Within DFT (LDA), Sc3Rb2CuO6 (space group C2/m) (remark: doubtful: it includes the strain energy of another functional's geometry) is found to have an energy of mixing from ScCuO2 and ScRbO2 in the R-3m structure of 144.0 meV/atom. monoclinic Cu2 O6 Rb1 Sc3 (space group C2/m) was studied in DFT (r2SCAN) (remark: doubtful: the cell and its end members may not have kept one structure), where its energy of mixing from ScCuO2 and ScRbO2 in the R-3m structure equals 140.9 meV/atom.